{"compound": "ZrIrSn", "space_group": "P-62c", "method": "DFT-r2SCAN", "states at Fermi level with spin-orbit coupling [per eV per atom]": 0.33}
{"compound": "Ru2GeSb", "space_group": "Pmc21", "method": "DFT-r2SCAN", "states at Fermi level with spin-orbit coupling [per eV per atom]": 0.29}
{"compound": "AgAu6Al2", "space_group": "C2/m", "method": "DFT-r2SCAN", "states at Fermi level with spin-orbit coupling [per eV per atom]": 0.29}
{"compound": "AgAuZn6", "space_group": "R-3", "method": "DFT-r2SCAN", "states at Fermi level with spin-orbit coupling [per eV per atom]": 0.23}
{"compound": "CaMnIrGe2", "space_group": "I-4m2", "method": "DFT-r2SCAN", "states at Fermi level with spin-orbit coupling [per eV per atom]": 0.41}
{"compound": "Mg14CoBi", "space_group": "P-6m2", "method": "DFT-r2SCAN", "states at Fermi level with spin-orbit coupling [per eV per atom]": 0.39}
{"compound": "ordered Hf1.5Zr0.5N", "space_group": "C2/m", "method": "DFT-r2SCAN", "states at Fermi level with spin-orbit coupling [per eV per atom]": 0.74, "cohesive energy with spin-orbit coupling [eV/atom]": 6.90}
{"compound": "RbAcPd6O8", "space_group": "Pm-3", "method": "DFT-r2SCAN", "states at Fermi level with spin-orbit coupling [per eV per atom]": 0.16}